Simulation summary

With PET-OMat-S (machine-learned potential), we obtain for cubic Fe₃Mo in Pm-3n, no. 223 (lattice fixed to that of CrFe₃) a VRH shear modulus G of 87.87 GPa, an E_VRH of 234.4 GPa, an elastic stiffness coefficient c11 of 482.9 GPa, an elastic stiffness coefficient c12 of 111.8 GPa, an elastic stiffness coefficient c44 of 50.49 GPa and a VRH Poisson's ratio of 0.334.
Calculations on Zr5TaRu8Ga2 in P2/m with TASK yield an electronic density of states near the Fermi level (within about 0.4 eV) of 0.259 states/eV per atom.